First-principles data

Ca3Te2Se [Immm] by r2SCAN+rVV10 → frequency of the highest phonon mode 243 1/cm, highest long-wavelength LO phonon frequency ωLO 243 1/cm, first moment of the normalized phonon density of states 134 1/cm, ΘD from the first moment of the phonon DOS 257 K, width of the largest phonon bandgap 0 1/cm, ZPE 24.9 meV atom⁻¹
Cu2Mn3O8 [C2/m], at 300 K by r2SCAN+U → κL along a 10 W/m-K, b-axis lattice thermal conductivity 16 W/m-K, c-axis lattice thermal conductivity 16 W/m-K
tritin octafluoride [P21/c], p-type conduction by HSE06 with spin–orbit coupling → maximum power factor per unit relaxation time (PF/τ) at 300 K 10 ×10¹⁰ W/(m K² s), maximum power factor per unit relaxation time (PF/τ) at 600 K 17 ×10¹⁰ W/(m K² s), maximum power factor per unit relaxation time (PF/τ) at 900 K 20 ×10¹⁰ W/(m K² s)
SmPdAs [P63mc] by r²SCAN → formation energy -1.3 eV/atom